Computed values

Calculations on a neutral gallium vacancy (V(Ga)) (site 3 of 5) in Ga5InP4As2 in Pm, No. 6 (24-site supercell) with r²SCAN yield a mean outward relaxation of the nearest neighbours around the defect of -0.549 Å and a maximum atomic displacement in the host lattice of 2.136 Å.
Calculations on a neutral N vacancy (next to 3 Hf and 3 Sc) in Sc2InHf2N5 in C2/m (30-atom cell) with PBEsol yield a mean outward relaxation of the nearest neighbours around the defect of 0.073 Å and a maximum atomic displacement in the host lattice of 0.090 Å.